First-principles data

According to transition-state theory on rev-vdW-DF2//r²SCAN+rVV10, pinacolborane adsorbed on clean (100) surface of TiN (at a gas pressure of 10 Pa, in a 1.16 nm² simulation cell) (remark: not checked against measurements) has a lg θeq for molecular adsorption at 250 °C, with no reactions considered of -0.8.
According to transition-state theory on optB88-vdW//r²SCAN+rVV10, dichlorobis(cyclopentadienyl)hafnium adsorbed on a full inhibitor layer of acetic acid (bound by AcOH → C2H3O2* + ½ H2; 7.4 per nm²), less one molecule per cell, on bare W(110) (1.48 nm² cell, gas at 10 Pa) (remark: not checked against measurements; with estimated vibrations) has a lg θeq for molecular adsorption at 250 °C, with no reactions considered of -9.3.
According to transition-state theory on ωB97M-V//r²SCAN+rVV10, trichloro(propyl)silane adsorbed on amorphous Si3N4 with 4.3 NH2 and 4.3 NH per nm² (1.16 nm² cell, gas at 10 Pa) (remark: not checked against measurements; one patch of a glass that a learned potential made; the slab has a lower form) has a lg θeq for molecular adsorption at 250 °C, with no reactions considered of -7.0.
According to transition-state theory on HSE06-D3(BJ)//r²SCAN+rVV10, MoCl5 adsorbed on a full inhibitor layer of butanoic acid (bound by nPrCOOH + OH* → C4H7O2* + H2O; 3.4 per nm²) on amorphous SiO₂ film surface with an areal OH density of 4.1/nm² (at a gas pressure of 10 Pa, in a 1.45 nm² simulation cell) (remark: not checked against measurements; one patch of a glass that a learned potential made; the slab has a lower form; with estimated vibrations) has a lg θeq for molecular adsorption at 400 °C, with no reactions considered of -4.0.
At the transition-state theory on optB88-vdW//r²SCAN+rVV10 level, tris(dimethylamino)silane adsorbed on bare Ru(0001) (1.01 nm² cell, gas at 10 Pa) (remark: not checked against measurements) shows a lg θeq for molecular adsorption at 250 °C, with no reactions considered of -2.7.
At the transition-state theory on r²SCAN+rVV10 level, HfCl4 adsorbed on a full inhibitor layer of acetylacetone (enol) (bound by Hacac + OH* → C5H7O2* + H2O; 2.0 per nm²) on amorphous TiO₂ film surface with an areal OH density of 4.1/nm² (at a gas pressure of 10 Pa, in a 1.46 nm² simulation cell) (remark: not checked against measurements; one patch of a glass that a learned potential made; with estimated vibrations) shows a lg θeq for molecular adsorption at 250 °C, with no reactions considered of 0.0.
At the transition-state theory on r²SCAN+rVV10 level, tetrakis(dimethylamido)hafnium adsorbed on a full inhibitor layer of bis(dimethylamino)dimethylsilane (bound by SiMe2(NMe2)2 → SiC6H17N2* + ½ H2; 2.0 per nm²) on clean Mo(110) (at a gas pressure of 10 Pa, in a 1.54 nm² simulation cell) (remark: not checked against measurements; with estimated vibrations) shows a lg θeq for molecular adsorption at 250 °C, with no reactions considered of -9.6.
At the transition-state theory on rev-vdW-DF2//r²SCAN+rVV10 level, aniline adsorbed on amorphous Ta₂O₅ film surface with an areal OH density of 4.7/nm² (at a gas pressure of 10 Pa, in a 1.27 nm² simulation cell) (remark: not checked against measurements; one patch of a glass that a learned potential made; the slab has a lower form) shows a lg θeq for molecular adsorption at 250 °C, with no reactions considered of -1.9.